Simulation summary

intermetallic La3Au2Ag3(10-10) (space group P-62m), thickness t = 12.9 Å
functional: r2SCAN+SOC
remark: doubtful
D(E) averaged from about 0.2 eV below to about 0.2 eV above EF: 0.847 states/eV per atom

ordered Si0.5Sn0.5 (space group I2_13)
functional: r²SCAN
D(E) averaged from about 0.2 eV below to about 0.2 eV above EF: 0.347 states/eV per atom

intermetallic Sc2Ru3Al(1 0 0) (space group Cmmm), thickness t = 6.5 Å
functional: GGA-PBEsol
remark: doubtful
D(E) averaged from about 0.2 eV below to about 0.2 eV above EF: 1.113 states/eV per atom

SrLa2P (space group R3m), (11-20) surface, 4.1 Å film
functional: r2SCAN+rVV10+SOC
D(E) averaged from about 0.2 eV below to about 0.2 eV above EF: 1.565 states/eV per atom

intermetallic Y3Rh2NiIn3(10-10) (space group P-62m), thickness t = 19.3 Å
functional: r²SCAN
D(E) averaged from about 0.2 eV below to about 0.2 eV above EF: 0.620 states/eV per atom

Ti4Ni2P3 (titanium nickel phosphide) (space group Amm2), (0 1 0)-oriented surface, thickness t = 10.7 Å
functional: HSEsol
D(E) averaged from about 0.2 eV below to about 0.2 eV above EF: 0.502 states/eV per atom

IrGe (space group Pnma), (110) surface, 4.5 Å film
functional: HSE03
D(E) averaged from about 0.2 eV below to about 0.2 eV above EF: 0.629 states/eV per atom

B2 ScAg(1 1 0) (space group Pm-3m), thickness t = 9.6 Å
functional: LDA
D(E) averaged from about 0.2 eV below to about 0.2 eV above EF: 1.102 states/eV per atom

intermetallic LaTi2Ga4, (100)-cut slab, ~14 Å thick, indexed on the ordered crystal's axes
functional: AM05
D(E) averaged from about 0.2 eV below to about 0.2 eV above EF: 1.009 states/eV per atom

intermetallic RhPd5(1 1 0) (space group P4/mmm), thickness t = 7.7 Å
functional: r2SCAN+SOC
remark: doubtful
D(E) averaged from about 0.2 eV below to about 0.2 eV above EF: 1.900 states/eV per atom

La2Pd2SiAs (space group P-6m2), (11-20) surface, 4.3 Å film
functional: optPBE-vdW
D(E) averaged from about 0.2 eV below to about 0.2 eV above EF: 0.763 states/eV per atom

ZrMoN (zirconium molybdenum nitride) (space group P4/nmm)
functional: MVS
D(E) averaged from about 0.2 eV below to about 0.2 eV above EF: 0.404 states/eV per atom